Calculated properties

| Compound | Symmetry | Theory | Result |
|---|---|---|---|
| RbSbB2O6 | Cc | r2SCAN meta-GGA | number of electrons in occupied 2p states per B atom 1.1; barycentre of the filled part of the B 2p band referenced to the valence band edge Ev -4.80 eV; number of electrons in occupied 2p states per O atom 5.0; barycentre of the filled part of the O 2p band referenced to the valence band edge Ev -2.77 eV |
| BiCoSe | P2_13, no. 198 | r2SCAN meta-GGA | number of electrons in occupied 6s states per Bi atom 1.8; barycentre of the filled part of the Bi 6s band referenced to the valence band edge Ev -10.76 eV; number of electrons in occupied 6p states per Bi atom 3.0; barycentre of the filled part of the Bi 6p band referenced to the valence band edge Ev -3.04 eV; number of electrons in occupied 3d states per Co atom 7.9; barycentre of the filled part of the Co 3d band referenced to the valence band edge Ev -1.27 eV |
| Ag3UCl2F6 | C2/m | r2SCAN+U | number of electrons in occupied 3p states per Cl atom 5.6; barycentre of the filled part of the Cl 3p band referenced to the valence band edge Ev -2.82 eV; number of electrons in occupied 2p states per F atom 5.4; barycentre of the filled part of the F 2p band referenced to the valence band edge Ev -4.74 eV |
| Ti3Ni3GeSi2 | P-62m | r2SCAN meta-GGA | number of electrons in occupied 4p states per Ge atom 3.4; Ge 4p-band center vs. EF (occupied states) -3.83 eV; number of electrons in occupied 3p states per Si atom 3.2; Si 3p-band center vs. EF (occupied states) -3.63 eV |
| Pd5Ag7 | C2/m, no. 12 | r2SCAN meta-GGA | number of electrons in occupied 4d states per Pd atom 9.5; Pd 4d-band center vs. EF (occupied states) -2.04 eV; number of electrons in occupied 4d states per Ag atom 9.9; Ag 4d-band center vs. EF (occupied states) -4.44 eV |
| K3NpO4(O2) | P2_1/c, no. 14 | r2SCAN meta-GGA | number of electrons in occupied 3p states per K atom 6.0; barycentre of the filled part of the K 3p band referenced to the valence band edge Ev -12.60 eV; number of electrons in occupied 6d states per Np atom 1.7; barycentre of the filled part of the Np 6d band referenced to the valence band edge Ev -3.84 eV; number of electrons in occupied 5f states per Np atom 3.6; barycentre of the filled part of the Np 5f band referenced to the valence band edge Ev -2.45 eV |
| CuInZrS3 | Cmcm | r2SCAN meta-GGA | number of electrons in occupied 3d states per Cu atom 9.6; barycentre of the filled part of the Cu 3d band referenced to the valence band edge Ev -2.66 eV; number of electrons in occupied 5s states per In atom 1.8; barycentre of the filled part of the In 5s band referenced to the valence band edge Ev -3.23 eV; number of electrons in occupied 5p states per In atom 0.9; number of electrons in occupied 4d states per Zr atom 2.7 |
| V3Rh2Pt | Imma, no. 74 | r2SCAN meta-GGA | number of electrons in occupied 3d states per V atom 3.8; V 3d-band center vs. EF (occupied states) -1.94 eV; number of electrons in occupied 4d states per Rh atom 8.2; Rh 4d-band center vs. EF (occupied states) -3.22 eV; number of electrons in occupied 5d states per Pt atom 8.8; Pt 5d-band center vs. EF (occupied states) -4.32 eV |
| ordered Ba0.8Sr0.2Zn | P4/mmm, no. 123 | r2SCAN meta-GGA | number of electrons in occupied 5p states per Ba atom 6.0; Ba 5p-band center vs. EF (occupied states) -14.08 eV; number of electrons in occupied 3d states per Zn atom 10; Zn 3d-band center vs. EF (occupied states) -7.20 eV |
| Y2GeO5 | P2_1/c, no. 14 | r2SCAN meta-GGA | number of electrons in occupied 2p states per O atom 5.0; barycentre of the filled part of the O 2p band referenced to the valence band edge Ev -1.83 eV |
| BaAg5Ga2 | Immm, no. 71 | r2SCAN meta-GGA | number of electrons in occupied 5p states per Ba atom 6.0; Ba 5p-band center vs. EF (occupied states) -13.60 eV; number of electrons in occupied 4d states per Ag atom 9.8; Ag 4d-band center vs. EF (occupied states) -4.86 eV; number of electrons in occupied 4s states per Ga atom 1.5; Ga 4s-band center vs. EF (occupied states) -6.30 eV |
| Sb3AsS6 | Pmc2_1, no. 26 | r2SCAN+rVV10 | number of electrons in occupied 3p states per S atom 4.5; barycentre of the filled part of the S 3p band referenced to the valence band edge Ev -2.70 eV |
| La4Pd12Cu | Im-3m, no. 229 | r2SCAN meta-GGA | number of electrons in occupied 3d states per Cu atom 9.7; Cu 3d-band center vs. EF (occupied states) -2.49 eV |
| Tl3GdI6 | C2, no. 5 | r2SCAN+rVV10 | number of electrons in occupied 6s states per Tl atom 2.0; barycentre of the filled part of the Tl 6s band referenced to the valence band edge Ev -4.04 eV; number of electrons in occupied 6p states per Tl atom 1.0; number of electrons in occupied 5d states per Gd atom 1.8; number of electrons in occupied 4f states per Gd atom 7.1; barycentre of the filled part of the Gd 4f band referenced to the valence band edge Ev -4.99 eV |
| ordered Ti2Hg0.5Cd0.5N | P-6m2, no. 187 | r2SCAN meta-GGA | number of electrons in occupied 3d states per Ti atom 2.8; Ti 3d-band center vs. EF (occupied states) -2.35 eV; number of electrons in occupied 5d states per Hg atom 9.9; Hg 5d-band center vs. EF (occupied states) -7.65 eV; number of electrons in occupied 4d states per Cd atom 9.9; Cd 4d-band center vs. EF (occupied states) -8.85 eV |
| BaGdCo2O5 | P4/mmm | r2SCAN+U | number of electrons in occupied 5p states per Ba atom 5.9; Ba 5p-band center vs. EF (occupied states) -11.33 eV; number of electrons in occupied 5d states per Gd atom 1.2; Gd 5d-band center vs. EF (occupied states) -3.60 eV; number of electrons in occupied 4f states per Gd atom 7.1; Gd 4f-band center vs. EF (occupied states) -3.10 eV |
| C6H4CaN2O5 | P2_1/c, no. 14 | r2SCAN+rVV10 | number of electrons in occupied 1s states per H atom 0.5; barycentre of the filled part of the H 1s band referenced to the valence band edge Ev -6.16 eV |
| LaCoZn2 | Cmcm, no. 63 | r2SCAN meta-GGA | number of electrons in occupied 5d states per La atom 2.8; La 5d-band center vs. EF (occupied states) -2.30 eV; number of electrons in occupied 4f states per La atom 0.3; La 4f-band center vs. EF (occupied states) -1.31 eV; number of electrons in occupied 3d states per Co atom 8.0; Co 3d-band center vs. EF (occupied states) -1.78 eV |
| ordered YZn2Ga1.5Al0.5 | P-4m2, no. 115 | r2SCAN meta-GGA | number of electrons in occupied 4d states per Y atom 2.3; Y 4d-band center vs. EF (occupied states) -2.36 eV; number of electrons in occupied 3d states per Zn atom 9.9; Zn 3d-band center vs. EF (occupied states) -7.78 eV; number of electrons in occupied 4s states per Ga atom 1.3; Ga 4s-band center vs. EF (occupied states) -6.98 eV |
| Ba2CaAsO6 | Fm-3m | r2SCAN meta-GGA | number of electrons in occupied 5p states per Ba atom 5.9; Ba 5p-band center vs. EF (occupied states) -10.55 eV; number of electrons in occupied 4s states per As atom 0.6; As 4s-band center vs. EF (occupied states) -8.39 eV; number of electrons in occupied 4p states per As atom 1.1; As 4p-band center vs. EF (occupied states) -4.72 eV |
| La2CuZn7 | P-4m2 | r2SCAN meta-GGA | number of electrons in occupied 3d states per Zn atom 10; Zn 3d-band center vs. EF (occupied states) -7.32 eV |
| ScOCl | Pmmn, no. 59 | r2SCAN+rVV10 | number of electrons in occupied 3d states per Sc atom 1.2; barycentre of the filled part of the Sc 3d band referenced to the valence band edge Ev -2.23 eV; number of electrons in occupied 2p states per O atom 5.0; barycentre of the filled part of the O 2p band referenced to the valence band edge Ev -2.14 eV; number of electrons in occupied 3p states per Cl atom 5.4; barycentre of the filled part of the Cl 3p band referenced to the valence band edge Ev -1.02 eV |
| Nb3InB2 | P6_3/mmc, no. 194 | r2SCAN meta-GGA | number of electrons in occupied 2p states per B atom 2.4; B 2p-band center vs. EF (occupied states) -2.78 eV |
| Sr3Fe2TeO9 | P-3c1 | r2SCAN+U | number of electrons in occupied 3d states per Fe atom 5.7; barycentre of the filled part of the Fe 3d band referenced to the valence band edge Ev -5.02 eV; number of electrons in occupied 5s states per Te atom 0.7; barycentre of the filled part of the Te 5s band referenced to the valence band edge Ev -9.61 eV; number of electrons in occupied 5p states per Te atom 1.2; barycentre of the filled part of the Te 5p band referenced to the valence band edge Ev -5.63 eV |
| Ba3BP3O12 | Ibca, no. 73 | r2SCAN meta-GGA | number of electrons in occupied 2p states per O atom 5.1; barycentre of the filled part of the O 2p band referenced to the valence band edge Ev -2.74 eV |
| RaSrMnAmO6 | F-43m, no. 216 | r2SCAN+U | number of electrons in occupied 2p states per O atom 5.0; barycentre of the filled part of the O 2p band referenced to the valence band edge Ev -3.03 eV |
| Zn2Sn2As3N | C2, no. 5 | r2SCAN meta-GGA | number of electrons in occupied 4s states per As atom 1.7; As 4s-band center vs. EF (occupied states) -10.75 eV; number of electrons in occupied 4p states per As atom 4.0; As 4p-band center vs. EF (occupied states) -2.72 eV; number of electrons in occupied 2p states per N atom 4.4; N 2p-band center vs. EF (occupied states) -4.00 eV |
| Mg5Pd | P-62m | r2SCAN meta-GGA | number of electrons in occupied 4d states per Pd atom 9.7; Pd 4d-band center vs. EF (occupied states) -2.97 eV |
| YTi6Sn4 | R-3m, no. 166 | r2SCAN meta-GGA | number of electrons in occupied 5p states per Sn atom 3.2; Sn 5p-band center vs. EF (occupied states) -2.79 eV |
| Y2Rh2Zn3 | C2/m, no. 12 | r2SCAN meta-GGA | number of electrons in occupied 4d states per Y atom 2.3; Y 4d-band center vs. EF (occupied states) -2.38 eV; number of electrons in occupied 4d states per Rh atom 8.6; Rh 4d-band center vs. EF (occupied states) -2.39 eV; number of electrons in occupied 3d states per Zn atom 10; Zn 3d-band center vs. EF (occupied states) -7.24 eV |
| InP3O9 | Cc, no. 9 | r2SCAN meta-GGA | number of electrons in occupied 2p states per O atom 5.0; barycentre of the filled part of the O 2p band referenced to the valence band edge Ev -2.69 eV |
| ZrCrRuAl | F-43m, no. 216 | r2SCAN meta-GGA | number of electrons in occupied 3p states per Al atom 2.4; barycentre of the filled part of the Al 3p band referenced to the valence band edge Ev -2.91 eV |